First-principles data

According to optB88-vdW, tetragonal CaSc₂Pt₃ in P4/mmm has a N(E) within ~0.2 eV of E_F of 0.551 states/eV per atom.
According to optB86b-vdW, cubic ZrPd₃ in Pm-3m (in the TiPd₃ lattice) has a N(E) within ~0.2 eV of E_F of 0.303 states/eV per atom and an average Fermi velocity of 3.085 10⁵ m/s.